{"compound": "Y2LuAlO", "space_group": "P4/mmm", "system": "at 5 GPa", "method": "vdW-DF2", "average DOS within approximately ±0.2 eV of the Fermi level [states/eV per atom]": 0.618}
{"compound": "Zr2RuSi2", "space_group": "P4/mbm, No. 127", "method": "HSE", "average DOS within approximately ±0.2 eV of the Fermi level [states/eV per atom]": 0.265}